Simulation summary

Formula, Space group, System, Theory, Result
zinc-blende gallium arsenide, F-43m, "Mg_Ga–Si_Ga complex, charge 0", r²SCAN, Bader charge of Ga (mean over 2 atoms 5.3 Å from the defect's centre) 0.67 e; Bader charge of Ga (one atom 6.0 Å from the defect's centre) 0.66 e
wurtzite GaN, P63mc, "Al on Ga's site next to Mg on Ga's site, charge -1", r²SCAN, Bader charge of Ga (mean over 2 atoms 3.5 Å from the defect's centre) 1.61 e; Bader charge of Ga (mean over 3 atoms 4.2 Å from the defect's centre) 1.61 e